Simulation summary

1. V₅O₉ (C2/m, no. 12): r²SCAN bulk modulus B0 81 GPa